DFT results

Task: estimate the r²SCAN+rVV10 result for a t-ZrO2 (101) slab in vacuum (P42/nmc, 6 cation layers) (indexed on a 3.6 × 3.6 × 5.2 Å cell, with 2 H2O taken up on each face, doped with 2 N for O and 1 O vacancy per 45 Å² cell, dopants in the outermost cation layer) (remark: not checked against measurements; sensitive to the arrangement of H; the k-mesh can miss a band edge).
Answer: vacuum level on the side nearer the dopants minus the valence band edge energy 5.52 eV, ionization energy I of the face farther from the dopants 5.80 eV, depth of the conduction band minimum below the vacuum level of the face near the dopants 2.01 eV, electron affinity (EA) at the face farther from the dopants 2.29 eV and calculated band-gap energy (counting any surface states) 3.51 eV